Computed values

* CF2 adsorbed on Ru(0001)-(2×2)-O with 0.25 ML O in hcp hollows, undissociated, 0.99 molecules/nm²: r2SCAN+rVV10 (remark: a lower site may have been missed; at best metastable, as a reacted form is lower in r2SCAN+rVV10) shortest bond from adsorbate F to surface Ru 2.40 Å, shortest bond from adsorbate C to surface Ru 2.04 Å, largest change in C-F bond length on adsorption 0.116 Å